Crystal  Symmetry  System  Theory  Remark  Result
AlAu  P21/m  neutral vacancy on the gold sublattice (V_Au), 2e site (0.19, 0.25, 0.51), under Au-rich conditions  r²SCAN  -  unrelaxed formation energy 1.75 eV
Cs2HfI6  Fm-3m  (331) surface, ending in 2 I (out of CsI3) over CsI (out of CsI3) and Hf, from the bulk band edges  r2SCAN+rVV10  -  ionization potential 6.07 eV
PrAs  Fm-3m  dilute Si solute  r2SCAN+rVV10  it replaces As  heat of solution at saturation 0.81 eV; change of volume 0.1 Å³ per solute atom
C9H7BrCuN3O2  P-1  (110) surface, ending in CuH over H  r2SCAN+rVV10  -  filled surface states above valence top 0.21 eV; tensile surface stress averaged over directions -0.1 N/m
tetragonal spinel Cu2GeO4(001)  -  outermost layer a half layer of Cu, subsurface 2 O  r²SCAN  -  filled surface states above valence top 0.57 eV; tensile surface stress averaged over directions -1.0 N/m
YSi (yttrium monosilicide)  P21/m  (001) face, outermost layer Y, subsurface Si  r²SCAN  -  outer atoms move out from slab middle (Y) -0.19 Å
GaInAg2Se4  I-4  electron trapped by its own lattice distortion  r2SCAN+rVV10  no self-trapped carrier was found  trapping energy 0.00 eV
anatase titanium dioxide  I41/amd  diffusion of interstitial magnesium, charge state +2  r²SCAN  -  migration barrier (in all three dimensions) 0.63 eV
InSiSe3  C2/m  (001) surface, ending in Se over Si  r2SCAN+rVV10  -  surface energy 0.14 J/m2
VNbCu6Te8  P-42m  vacancy on the vanadium sublattice (v_V), in the growth environment that most promotes this defect  r2SCAN+rVV10 with HSE06 band edges  further charges may be stable  formation energy with Fermi level in mid gap 1.63 eV
Al9Mn3Si(10-10)  P63/mmc  outermost layer 2 Al, subsurface 2 Al and Mn  r²SCAN  -  tensile surface stress averaged over directions 1.3 N/m
Ag2SnTeSe2  Cmc21  (110) surface, ending in half a plane of Se over Ag, from the bulk band edges  HSE  -  ionization potential 5.69 eV
FeCuLuBaO5(103)  P4mm  outermost layer O, subsurface Cu, a half layer of O and LuO, from the bulk band edges  r2SCAN+U  -  electron affinity 4.33 eV
BaMgO2  Cmcm  K on Ba's site  r2SCAN with HSE06 band edges  further charges may be stable  unpaired electrons (charge 0) 1; unpaired electrons (charge -1) 0.00
mullite-type Al4Bi2O9(021)  -  outermost layer O, subsurface AlO, from the bulk band edges  HSE  -  electron affinity 2.92 eV
Al17O21N3  P1  interstitial hydrogen atom (H_i), in the growth environment that most promotes this defect  r2SCAN with HSE06 band edges  further charges may be stable  formation energy with Fermi level in mid gap 1.21 eV
CuHgSeBr  Pmma  Mg on Cu's site  r2SCAN+rVV10 with HSE06 band edges  -  transition level above valence band (+1/-1) 1.50 eV; transition level below conduction band (+1/-1) 0.32 eV
CdP4 (cadmium tetraphosphide)  P21/c  germanium substitutional on phosphorus (Ge_P), 4e Wyckoff site, (x, y, z) = (0.4, 0.6, 0.1)  HSE  -  transition level above valence band (0/-1) 0.00 eV; transition level below conduction band (0/-1) 1.03 eV
Al2Sc5Te2  Cmce  neutral vacancy on the scandium sublattice (V_Sc), Wyckoff position 16g (0.13, 0.17, 0.33), Sc-rich limit  r²SCAN  -  unrelaxed formation energy 1.89 eV; change of net moment -2.1 μB
Ba2CaUO6  C2/m  V on U's site  r2SCAN with HSE06 band edges  -  unpaired electrons (charge +2) 1; unpaired electrons (charge +1) 0.00; unpaired electrons (charge -1) 0.00
wurtzite zinc oxide  -  aluminum–magnesium complex (Al_Zn–Mg_Zn)  HSE  -  binding energy (positive if they attract) (Al_Zn(+1) + Mg_Zn(0) → Al_Zn–Mg_Zn(+1)) 0.00 eV
cubic diamond (carbon)  -  interstitial cobalt atom (Co_i)  r2SCAN with HSE06 band edges  -  transition level above valence band (+2/+1) 0.02 eV; transition level below conduction band (+2/+1) 5.28 eV; transition level above valence band (+1/0) 2.17 eV; transition level below conduction band (+1/0) 3.13 eV; transition level above valence band (0/-1) 2.67 eV; transition level below conduction band (0/-1) 2.63 eV
GaSr2BaO4F(112)  I4/mcm  outermost layer a half layer of Ga2F2, subsurface O, from the bulk band edges  HSE  -  ionization potential 5.90 eV
Sr2Pd3CuSn4  P-4m2  (100) surface, ending in SrPdCuSn2 over SrPd2Sn2  r²SCAN  -  work function 3.91 eV